Within SCAN, Cu1 Mo1 (P2_1/m, no. 11) (using the MoAg cell parameters) (remark: doubtful) is found to have a mean Fermi velocity of 4.476 10⁵ m/s.
Within SCAN, Al2 Zn1 Zr1 (P4/mmm, no. 123) (remark: doubtful) is found to have a mean Fermi velocity of 8.382 10⁵ m/s.
Within DFT-HSE06, Mg1 Pd1 Sc1 Sn1 (F-43m, no. 216) (remark: doubtful) is found to have a mean Fermi velocity of 6.283 10⁵ m/s.
Within rMS-RPBEl, Mg1 Sn1 (P-6m2, no. 187) (using the InSn cell parameters) (remark: doubtful) is found to have a mean Fermi velocity of 12.52 10⁵ m/s.
Hf1 Mo1 Rh1 Ta1 (P4mm, no. 99) was studied in vdW-DF3-opt2 (remark: doubtful), where its mean Fermi velocity equals 3.241 10⁵ m/s.
Within rev-vdW-DF2, Zn2PtAg (P4/mmm) (remark: doubtful) is found to have a mean Fermi velocity of 10.44 10⁵ m/s.
Ag1 Cd1 Zr2 (P4/mmm, no. 123) (using the Zr2AgZn cell parameters) was studied in DFT-HSE06, where its mean Fermi velocity equals 3.747 10⁵ m/s.
Nb3 Pd1 (Cmmm, no. 65) was studied in WC, where its mean Fermi velocity equals 4.486 10⁵ m/s, its Drude plasma energy (mean over directions) equals 5.956 eV and its resistivity times mean free path, ρλ (mean over directions) equals 7.876 10⁻¹⁶ Ω m².
β-ZrSi (Cmcm) was studied in DFT-r2SCAN (remark: doubtful), where its mean Fermi velocity equals 4.994 10⁵ m/s.
Within PBEsol+D3(BJ), BaGeSb (P-6m2) (on the lattice of BaGeAs) (remark: doubtful) is found to have a mean Fermi velocity of 6.546 10⁵ m/s.
AuCu (Pm-3m) was studied in OFR2 (remark: doubtful), where its mean Fermi velocity equals 10.94 10⁵ m/s.
Within AM05, Ag1 W1 Zn2 (P4/mmm, no. 123) (remark: doubtful) is found to have a mean Fermi velocity of 7.808 10⁵ m/s.
alpha-Ta2C (+3.6% [11-20]/[1-100] shear strain) was studied in DFT-HSE06 (remark: doubtful), where its mean Fermi velocity equals 4.674 10⁵ m/s.
L12 Pt3Ti (Pm-3m, no. 221) was studied in DFT-HSE06, where its mean Fermi velocity equals 3.543 10⁵ m/s.
Ca1 Ga1 Lu1 Si1 (Amm2, no. 38) was studied in DFT-r2SCAN (remark: doubtful), where its mean Fermi velocity equals 3.106 10⁵ m/s.
Within vdW-DF3-opt1, Ba3 Sr1 (P-6m2, no. 187) (remark: doubtful) is found to have a mean Fermi velocity of 2.048 10⁵ m/s.
Within DFT-PBEsol, NiAs-type ScTe (P63/mmc) (+1.5% uniaxial strain along [11-20]) (remark: doubtful) is found to have a mean Fermi velocity of 3.052 10⁵ m/s.
Within HISS, Rh1 Ti2 (I4/mmm, no. 139) (-2.4% isotropic strain within the (001) plane) is found to have a mean Fermi velocity of 5.704 10⁵ m/s, an energy relative to the unstrained cell of 18.66 meV/atom and a mean in-plane stress, positive in tension of -8.691 GPa.
Within DFT-r2SCAN, L12 Ag3Mg (Pm-3m) (remark: doubtful) is found to have a mean Fermi velocity of 12.80 10⁵ m/s.
Within SOGGA11, Ba2 Cu1 Ir1 (R3m, no. 160) (at 2 GPa) (remark: doubtful) is found to have a mean Fermi velocity of 2.526 10⁵ m/s.
Ca1 Sb1 Sn2 (P4/mmm, no. 123) (under biaxial strain of -4.5% in the (001) plane, other dimensions fixed) was studied in MS-B86bl (remark: doubtful), where its mean Fermi velocity equals 8.068 10⁵ m/s and its energy relative to the unstrained cell equals 44.65 meV/atom.
Pd1 Ti1 (P4/nmm, no. 129) was studied in DFT-r2SCAN, where its mean Fermi velocity equals 2.692 10⁵ m/s, its Drude plasma energy (mean over directions) equals 4.107 eV, its Drude plasma energy (in the basal plane) equals 4.515 eV, its Drude plasma energy (along c) equals 3.134 eV, its resistivity times mean free path, ρλ (mean over directions) equals 11.63 10⁻¹⁶ Ω m² and its resistivity times mean free path, ρλ (in the basal plane) equals 9.659 10⁻¹⁶ Ω m².
Al1 Nb2 Sc1 (P4/mmm, no. 123) was studied in HISS (remark: doubtful), where its mean Fermi velocity equals 3.419 10⁵ m/s.
Within AM05, Cu1 Hf1 Sc1 Zn1 (P4mm, no. 99) (remark: doubtful) is found to have a mean Fermi velocity of 1.944 10⁵ m/s.
Within optB88-vdW, Nb2 Sc1 Si1 (P4/mmm, no. 123) (remark: doubtful) is found to have a mean Fermi velocity of 3.008 10⁵ m/s.
Within WC, Sc2RhZn (P4/mmm) (remark: doubtful) is found to have a mean Fermi velocity of 3.410 10⁵ m/s.
Within DFT-r2SCAN, Ca1 La3 (P-6m2, no. 187) (using the CaY3 cell parameters) (remark: doubtful) is found to have a mean Fermi velocity of 1.971 10⁵ m/s.
Zr2ReRh (P4/mmm) (on the lattice of Zr2FeRh) was studied in DFT-HSE06 (remark: doubtful), where its mean Fermi velocity equals 4.823 10⁵ m/s.
Within DFT (LDA), Ir1 Sr2 (Fm-3m, no. 225) is found to have a mean Fermi velocity of 3.792 10⁵ m/s, a Drude plasma energy (mean over directions) of 3.669 eV and a resistivity times mean free path, ρλ (mean over directions) of 15.09 10⁻¹⁶ Ω m².
SrAgLaIn (P4mm) was studied in DFT-HSE06 (remark: doubtful), where its mean Fermi velocity equals 4.065 10⁵ m/s.
Within DFT (LDA), Ge3 Y1 (Pm-3m, no. 221) (remark: doubtful) is found to have a mean Fermi velocity of 7.443 10⁵ m/s.
Within DFT-PBEsol, In1 K2 Sr1 (P4/mmm, no. 123) (remark: doubtful) is found to have a mean Fermi velocity of 2.908 10⁵ m/s.